DFT results

Crystal	Case	Functional	Remark	Bond dissociation energy at 0 K [eV]
the gas-phase dissociation SiMe(NH2) → Si(NH2) + CH3	-	B2GP-PLYP-D3(BJ)//ωB97X-D3(BJ)	not checked against measurements	3.02
F atom loss from gaseous SbFCl to form SbCl	-	r2SCAN-D4//ωB97X-D3(BJ)	not checked against measurements	4.38
gas-phase dissociation AlCl(NEt2) → Al(NEt2) + Cl	-	B2GP-PLYP-D3(BJ)//ωB97X-D3(BJ)	not checked against measurements	3.35
F atom loss from gaseous ReO2F to form ReO2	-	r2SCAN-D4//ωB97X-D3(BJ)	not checked against measurements	6.07
gas-phase dissociation Cu(acac)(N2) → Cu(N2) + acac	acac: acetylacetonato	PBE0-D3(BJ)//ωB97X-D3(BJ)	not checked against measurements; a ligand is only loosely held, with no true bond	4.05
fragmentation of PBr into phosphorus and bromine atoms in the vapor phase	-	B2GP-PLYP-D3(BJ)//ωB97X-D3(BJ)	not checked against measurements	2.70
gas-phase dissociation HfCl3(SMe) → HfCl3 + SMe	-	ωB97M-V//ωB97X-D3(BJ)	not checked against measurements	3.86
O atom loss from gaseous PtOF2 to form PtF2	-	CCSD(T)//ωB97X-D3(BJ)	not checked against measurements	2.42